Computed values

| Compound | Space group | Case | observed | Method | Remark | Result |
|---|---|---|---|---|---|---|
| orthorhombic LuVIn | Fmm2, No. 42 | - | - | revPBE | - | DOS near EF (about ±0.4 eV) 0.621 states/eV per atom; largest atomic spin magnetic moment 2.652 μ_B |
| Hf4Pt7Ge6 | Im-3m | - | - | PW91 | doubtful: it includes the strain energy of another functional's geometry | E_form -0.62 eV atom⁻¹ |
| trigonal InAl2BSb4 | P3m1, No. 156 | - | - | PET-MAD-S 1.6 (machine-learned potential) | - | E_form 0.07 eV atom⁻¹ |
| trigonal Si6O | P-31c, No. 163 | - | - | PBEsol | - | crystallographic density Dx 3.355 g cm⁻³; mean NN distance 2.264 Å; unit-cell parameter a 5.084 Å; c 8.160 Å; average Si-site bond length (first coordination sphere) 2.264 Å |
| orthorhombic InAl3P4 | Amm2, No. 38 | - | - | GFN1-xTB (tight binding) | - | mean atomic volume 22.7 Å^3/atom |
| tetragonal CaPd2P2 | I4/mmm, No. 139 | - | - | r2SCAN | without LO-TO splitting | maximum zone-center phonon frequency (no LO-TO splitting) 452 cm-1 |
| θ-Al2O3 | C2/m | +1.6% biaxial strain in the (001) plane | unstrained Al2O3 (θ, C2/m): band gap 7.4 eV | GW (G0W0@PBE) | - | computed E_gap 6.98 eV |
| hexagonal Co4GeAs | P-6m2, No. 187 | - | - | PBE | - | E_form -0.01 eV atom⁻¹ |
| Ta2O5 | Cmmm | +2.4% biaxial strain in the (010) plane, other dimensions held | - | PBEsol | doubtful | conduction-band effective mass 0.40 m₀ |
| ZrSnSe4 | - | freestanding sheet | - | PBE | without LO-TO splitting | maximum zone-center phonon frequency (no LO-TO splitting) 236 cm-1 |
| Ba3HfTi2O9 | Cmmm | +2% uniaxial strain along [100] | - | PBE | - | unit-cell parameter a 5.890 Å; cell parameter along the b axis 17.26 Å; c 4.087 Å; crystallographic density Dx 6.636 g cm⁻³; mean NN distance 2.182 Å; min. Hf–1NN distance 2.044 Å |
| Si8C3Ge5 | Pm | - | - | r2SCAN | - | computed E_gap 0.00 eV |